Calculated properties

Crystal	Space group	Case	Functional	Remark	Result
Ni2SnBi	P-6m2	at 16 GPa	DFT-PBEsol	-	density of states within about 0.4 eV of the Fermi level 0.465 states/eV per atom
W2MoO9	P4/mmm	-	DFT (LDA)	-	density of states within about 0.4 eV of the Fermi level 0.107 states/eV per atom
TiSSe	P-3m1	-	PBE+D3(BJ)	-	density of states within about 0.4 eV of the Fermi level 0.397 states/eV per atom; energy relative to the P-6m2 order with 0% unlike pairs 0.551 meV/atom
ordered W0.5Mo0.5Si2	Cmme	-	LDA (VWN)	-	density of states within about 0.4 eV of the Fermi level 0.119 states/eV per atom
TiV2NbO8	Pm	-	DFT (LDA)	-	density of states within about 0.4 eV of the Fermi level 0.352 states/eV per atom; spin polarisation near the Fermi level 40.60 %; largest spin moment on one atom 1.202 μB
ordered PtSSe0.5Te0.5	C2/m	-	DFT (LDA)	-	density of states within about 0.4 eV of the Fermi level 0.218 states/eV per atom
Hf5NbN6	P-3m1	-1% biaxial strain in the (0001) plane	WC	-	density of states within about 0.4 eV of the Fermi level 0.313 states/eV per atom
W2MoCrC4	Pmm2	Pmm2 order with 67% unlike pairs	DFT-PBEsol	-	density of states within about 0.4 eV of the Fermi level 0.238 states/eV per atom; energy relative to the Pmm2 order with 44% unlike pairs -7.031 meV/atom
Ag3CdNiSe4	P-43m	spins ferromagnetic	revPBE	-	density of states within about 0.4 eV of the Fermi level 0.718 states/eV per atom; spin polarisation near the Fermi level -14.85 %; largest spin moment on one atom 0.761 μB
NiAg11Sn3Sb	Pm	-3% biaxial strain in the (100) plane	DFT (LDA)	-	density of states within about 0.4 eV of the Fermi level 0.327 states/eV per atom
ZrCo6Ge3Si3	P-6m2	+0.8% biaxial strain in the (0001) plane	DFT-PBEsol	doubtful: the average over energy may be far from the value at the Fermi level itself, and can even change the other way	density of states within about 0.4 eV of the Fermi level 0.691 states/eV per atom
ZrTa3Nb4N8	P3m1	-0.5% biaxial strain in the (0001) plane	DFT-PBE	-	density of states within about 0.4 eV of the Fermi level 0.234 states/eV per atom; energy relative to the unstrained cell 1.293 meV/atom; mean in-plane stress, positive in tension -3.576 GPa
SrMn2As2	P-3m1	no spin	DFT-PBEsol	-	density of states within about 0.4 eV of the Fermi level 1.141 states/eV per atom
Nb2MoReS8	Pmm2	-	TPSS	-	density of states within about 0.4 eV of the Fermi level 0.242 states/eV per atom
SiTi3Se8	P-4m2	at 1 GPa	DFT-PBEsol	-	density of states within about 0.4 eV of the Fermi level 0.380 states/eV per atom
NbSi5C6	P3m1	+1.6% biaxial strain in the (0001) plane, other dimensions held	DFT-PBEsol	-	density of states within about 0.4 eV of the Fermi level 0.194 states/eV per atom; energy relative to the unstrained cell 8.565 meV/atom; mean in-plane stress, positive in tension 8.312 GPa